Q: What does r²SCAN give for Pd3Zn5(110) surface (Cmmm) (half a plane of Zn termination above Pd)?
A: The outer atoms move out from slab middle (Zn) is -0.20 Å.

Task: estimate the r2SCAN+rVV10 result for the (1-10) surface of C8H8NO9Pr (P-1) (ending in half a plane of H over C, H, HO, 2 H, CO, C and CHO3).
Answer: outer atoms move out from slab middle (H) -0.43 Å

Task: estimate the r²SCAN result for LaInO3(10-10) surface (P63cm) (O termination above LaInO, O and LaInO3).
Answer: outer atoms move out from slab middle (O) -0.06 Å

Task: estimate the r2SCAN+rVV10 result for the (001) surface of Ba3GeO (I4/mcm) (ending in half a plane of Ba2O over BaGe).
Answer: outer atoms move out from slab middle (Ba) 0.00 Å and outer atoms move out from slab middle (O) -0.29 Å